Calculated properties

1. (110) silicon with a nitrided SiO₂ dielectric, N dangling bond (backed by two Si) (charge +1; 0.2 Å into the Si from the interface; nearest its centre are N at 0.0 Å, Si at 1.7 Å and Si at 1.7 Å) in a stack: PBEsol on HSE06 geometries (remark: atoms' shifts narrowly missed their lab check; one small model of the interface; the defect has rebonded away from its first site) initial-state O 1s binding-energy shift caused by the defect (one atom 2.8 Å from the defect's centre, the higher in value of 2 sorts there) 0.61 eV, initial-state Si 2p binding-energy shift caused by the defect (one atom 3.0 Å from the defect's centre) 0.32 eV, initial-state Si 2p binding-energy shift caused by the defect (one atom 3.4 Å from the defect's centre) 0.50 eV, initial-state Si 2p binding-energy shift caused by the defect (one atom 3.6 Å from the defect's centre) 0.50 eV, initial-state O 1s binding-energy shift caused by the defect (one atom 3.6 Å from the defect's centre) 0.45 eV, initial-state Si 2p binding-energy shift caused by the defect (one atom 3.7 Å from the defect's centre) 0.74 eV